Simulation summary

With PBEsol, we obtain for BaBi (C2/m, monoclinic) a density ρ of 7.130 g/cm3, an average nearest-neighbour interatomic distance of 3.282 Å, a lattice constant a of 12.76 Å, a unit-cell parameter b of 4.830 Å, a c lattice constant of 5.328 Å and a lattice parameter β (conventional cell) of 100.8 °. Calculations on Sc$_3$InO$_6$ (R$\bar{3}$, rhombohedral) with TPSSh yield a calculated E$_g$^dir of 5.228 eV. With HSE06, we obtain for Cs$_2$AcLaSe$_3$S (Pm, monoclinic) a density ρ of 5.092 g/cm3, an average nearest-neighbour interatomic distance of 3.164 Å, a lattice constant a of 7.825 Å, a unit-cell parameter b of 4.514 Å, a c lattice constant of 8.708 Å and a lattice parameter β (conventional cell) of 107.2 °. With PBEsol, we obtain for MgGa$_2$O$_3$Se (P1, triclinic) a volume of 15.4 Å3/atom. With r2SCAN, we obtain for LiAcPH (P4/nmm, tetragonal) a hole eff. mass (directional harmonic avg.) of 0.550 m_0. With PBEsol, we obtain for As$_4$O$_2$S$_2$TeSe (Cm, monoclinic) a hole eff. mass (directional harmonic avg.) of 0.480 m_0. Calculations on Ba$_2$CuAu (P6$_3$/mmc, hexagonal) with optB88-vdW yield a volume of 36.8 Å3/atom. Calculations on RbCaH2F (P4/mmm) with LDA yield an orientationally averaged electronic relative permittivity ε$_r$,∞ of 2.927, an isotropically averaged refractive index n(λ → ∞) of 1.711 and a birefringence (n$_e$ − n$_o$) of -0.046. With GW (G0W0@r2SCAN), we obtain for Cd3HgSSe3 (Amm2) a calculated band gap E$_g$ of 0.92 eV. With HSEsol, we obtain for ZrSi (Cmcm, orthorhombic) a density of states within about 0.4 eV of the Fermi energy of 0.310 states/eV per atom. Calculations on PbTi$_2$O$_5$ (C2, monoclinic) with MACE-MPA-0 (machine-learned potential) yield a lowest optical-branch frequency at the BZ center (negative for an imaginary mode) of -49.73 cm-1. Calculations on In$_3$Al$_2$SbTe$_6$ (C2/m, monoclinic) with r2SCAN+SOC (remark: doubtful: it includes the strain energy of another functional's geometry) yield an E$_f$ of -0.28 eV per atom. Calculations on SnGeSi (P3m1, trigonal) with PBEsol yield a lowest optical-branch frequency at the BZ center (negative for an imaginary mode) of 32.71 cm-1. With PBEsol, we obtain for TaNb$_2$Cr$_2$Mo (Cmmm, orthorhombic) (+1.2% biaxial strain in the (010) plane) a density of states within about 0.2 eV of the Fermi energy of 0.786 states/eV per atom, an E$_{strained}$ − E$_{unstrained}$ of 4.453 meV/atom and a mean biaxial stress (tension positive) of 3.757 GPa. Calculations on MgCd$_6$Se$_6$Te (R3m, rhombohedral) with LDA yield a calculated band gap E$_g$ of 0.33 eV. With PBEsol, we obtain for IrCu$_8$ (I4/mmm, tetragonal) (-0.75% uniaxial strain along [110]) (remark: without LO-TO splitting) a highest Γ-point phonon frequency of 247 cm-1.